First-principles data

compound, symmetry, case, method, E_vac − E_F [eV]
MnTa2B2, P4/mbm, (211) face, r2SCAN+rVV10, 4.32
layered perovskite MoSr2O4, -, (101) face, r²SCAN, 2.60